Task: estimate the r²SCAN result for tetragonal Ag₆AlMg₈Sn (No. 139).
Answer: density of states within about 0.4 eV of the Fermi level 0.289 states/eV per atom